Ir(EtCp)(cod) adsorbed on Ir(111) precovered with 5.0 O per nm², 1.61 nm² cell, cod: 1,5-cyclooctadiene by RPBE//rev-vdW-DF2 (remark: the same calculation in rev-vdW-DF2 missed its lab check on clean surfaces) => adsorption energy (negative if bound) 0.09 eV, change in adsorption energy from the clean surface (positive if weaker) -0.16 eV